CoSi (space group P213, cubic), nitrogen in an interstitial position, most favorable position, N surrounded by 2 Si and 3 Co atoms by r2SCAN meta-GGA -> energy quantum of the softest of the three localised nitrogen vibrations with the host held fixed 51 meV, energy quantum of the second-highest of the three localised nitrogen vibrations with the host held fixed 85 meV, highest N vibrational frequency ħω in the rigid-lattice approximation 115 meV
TiSi2 (space group Cmcm), N migration by the interstitial mechanism, at the highest saddle for diffusion within the (010) plane, N next to 3 Si and 1 Ti by r2SCAN meta-GGA -> lower local-mode energy ħω_⊥ of nitrogen transverse to the path (frozen host) 64 meV, energy ħω of the higher of the two N modes transverse to the diffusion path (frozen lattice) 101 meV